First-principles data

Q: What does PBEsol give for CdZnBe2O4 [Pm] (-1% uniaxial strain along [100])?
A: The electron effective mass is 0.31 m₀.

Task: estimate the GFN1-xTB (tight binding) result for WMo3S8 [P-6m2] (+1% biaxial strain in the (0001) plane) (remark: doubtful: it relaxed to a cell whose proportions differ from the given one's by over 8%).
Answer: electron effective mass 0.84 m₀

Q: What does SCAN give for Hf2SrBaO6 [P4/mmm] (-1% uniaxial strain along [001])?
A: The electron effective mass is 0.48 m₀.

Q: What does PBEsol give for Cd2Mg2Se3Te [P3m1]?
A: The electron effective mass is 0.11 m₀.

Task: estimate the r2SCAN+rVV10 result for YSc2In2N5 [Cmmm].
Answer: electron effective mass 0.17 m₀

Task: estimate the PBEsol result for Al3As2Sb [Cm] (+3% biaxial strain in the (001) plane).
Answer: electron effective mass 0.38 m₀

Q: What does PBEsol give for Al2GaInSc2N6 [P1] (remark: doubtful)?
A: The electron effective mass is 0.68 m₀.

Task: estimate the LDA result for Cu4In3AlO8 [P2/m].
Answer: electron effective mass 0.47 m₀

Task: estimate the PBEsol+D3 result for cubic PbCsBr3 [Pm-3m].
Answer: electron effective mass 0.17 m₀

Q: What does PBEsol give for Ag3AsO3 [R3c] (-1% biaxial strain in the (0001) plane)?
A: The electron effective mass is 1.10 m₀.

Task: estimate the mBJ result for Sr2HfTiO6 [P4/mmm] (at 3 GPa) (remark: doubtful).
Answer: electron effective mass 0.91 m₀

Q: What does mBJ give for ordered ZnSe0.4Te0.6 [I-4m2]?
A: The electron effective mass is 0.18 m₀.

Task: estimate the PBE result for LuYO3 [R32].
Answer: electron effective mass 0.43 m₀

Q: What does PBE give for ordered GeS0.75Se1.25 [C2] (+2% biaxial strain in the (001) plane, other dimensions held) (remark: doubtful)?
A: The electron effective mass is 0.41 m₀.

Q: What does revPBE+D3(BJ) give for α-HgS?
A: The electron effective mass is 0.64 m₀.
In experiments on HgS (zinc blende, F-43m), the electron mass is 0.05 m_e.

Q: What does WC give for Sr3ZrTi2O9 [P-3m1] (+1.5% shear strain between [11-20] and [0001])?
A: The electron effective mass is 0.56 m₀.

Q: What does PBE give for cubic HfCaO3 (at 9 GPa)?
A: The electron effective mass is 0.50 m₀.

Task: estimate the PBE result for calcite-type CdCO3 (+1.5% biaxial strain in the (10-10) plane).
Answer: electron effective mass 0.56 m₀

Task: estimate the rVV10+U result for Zn2Cd2MgS5 [R3m] (at 4 GPa).
Answer: electron effective mass 0.18 m₀

Task: estimate the LDA result for Sc2O2Se [I4/mmm].
Answer: electron effective mass 3.17 m₀

Task: estimate the PBEsol result for SnSrO3 [P4/mbm].
Answer: electron effective mass 0.25 m₀

Q: What does PBEsol give for Cs2AlGaS4 [C2] (+2.4% biaxial strain in the (001) plane, other dimensions held)?
A: The electron effective mass is 0.36 m₀.

Task: estimate the PBE result for alpha-Ge3N4 (+1.5% biaxial strain in the (0001) plane).
Answer: electron effective mass 0.25 m₀

Q: What does PBE+D3(BJ) give for Sr2PbSnF8 [P4mm]?
A: The electron effective mass is 0.67 m₀.